compound & symmetry & method & result \\
\hline
Y6Sc2Al & P42/mnm & r²SCAN & states at the Fermi level per eV per atom of its element (Y 4d) 0.92; states at the Fermi level per eV per atom of its element (Sc 3d) 0.97; states at the Fermi level per eV per atom of its element (Al 3p) 0.36 \\
BaCd$_{2}$As$_{2}$S$_{6}$ & Cmce & HSE & theoretical least direct gap 2.51 eV; theoretical band gap with spin-orbit coupling 2.43 eV \\
YInGa$_{2}$Br$_{6}$ & R3 & r²SCAN with spin–orbit coupling & r2SCAN gap with the coupling 3.09 eV \\
AgH$_{2}$As$_{3}$O$_{9}$ & P$\bar{1}$ & r²SCAN & elastic constant (C45) 2.5 GPa; elastic constant (C46) -3.6 GPa; elastic constant (C56) -5.3 GPa \\
CaPt$_{2}$In$_{7}$ & I4/mmm & r²SCAN & unscreened plasma energy of free electrons 5.52 eV; least unscreened plasma energy over polarisations 4.87 eV; lowest plasmon 12.08 eV; plasmonic quality −ε1/ε2 at 633 nm 0.65; sunlight absorbed by an opaque piece 30 %; daylight through a 10 nm film 22 % \\
Fr2LiSbAt6 & Fm-3m & r²SCAN+rVV10 & mean Bader basin volume (Fr) 47.6 Å³; mean Bader basin volume (Li) 4.2 Å³; mean Bader basin volume (Sb) 24.3 Å³; mean Bader basin volume (At) 55.3 Å³ \\
Fe & Cmcm & r²SCAN & width of hyperbolic range 0.00 eV; mean interband ε2 from 800 to 2500 nm 14 \\
Ca$_{4}$ZrN$_{4}$ & P$\bar{1}$ & r²SCAN shifted to the HSE06 gap & refractive index at long wavelengths 2.33; electronic permittivity 5.41; refractive index at 589 nm 2.49; birefringence at long wavelengths 0.032; birefringence at 589 nm 0.048; onset of direct absorption at 1 per μm 2.71 eV \\
LaYPdZn & Amm2 & r²SCAN & field gradient Vzz (La) -3.84 ×10²¹ V/m²; field gradient's asymmetry (La) 0.19; quadrupole coupling size (La) 19.1 MHz; highest NQR line (La) 4.09 MHz; field gradient Vzz (Y) 2.27 ×10²¹ V/m²; field gradient's asymmetry (Y) 0.18 \\
Sr$_{7}$CaPd$_{2}$O$_{12}$ & R32 & r²SCAN & bulk over shear modulus 1.79; longitudinal sound speed 5.84 km/s; transverse sound speed 3.30 km/s; mean sound speed 3.67 km/s; Debye temperature 449 K; minimum lattice thermal conductivity 1.2 W/(m K) \\
UBr₄F & #87 & r²SCAN+rVV10 shifted to the HSE06 gap & refractive index at 589 nm (across c) 2.25; refractive index at 589 nm (along c) 1.72 \\
Sr$_{3}$AgAu$_{2}$ & Cmmm & r²SCAN & resistivity times mean free path along worst axis 12.5 ×10⁻¹⁶ Ω m² \\
Ca$_{4}$Mg$_{3}$Al & P4/mmm & r²SCAN & shear modulus 18.4 GPa; Young's modulus 45.6 GPa; Poisson ratio 0.24; density 1.82 g/cm³; hydrostatic bulk modulus 29.3 GPa; universal anisotropy index 3.0 \\
LaSnSb$_{2}$ & C222$_{1}$ & r²SCAN+rVV10 & electrons per atom (filled shells, La 5d) 2.2; electrons per atom (filled shells, La 4f) 0.2; band centre from the Fermi level (filled shells, La 4f) -1.49 eV; electrons per atom (filled shells, Sn 5s) 1.5; band centre from the Fermi level (filled shells, Sn 5s) -7.38 eV; electrons per atom (filled shells, Sn 5p) 2.4 \\
ZrAuZnGa & Pmmm & r²SCAN & absorption of a small sphere in water (400 to 700 nm) 15 μm²/μm³; absorption of a small sphere in water (700 to 1350 nm) 7.0 μm²/μm³ \\
CaCo$_{2}$In$_{3}$ & Cmcm & r²SCAN & mean Bader basin volume (Ca) 14.8 Å³; mean Bader basin volume (Co) 16.9 Å³; mean Bader basin volume (In) 24.2 Å³ \\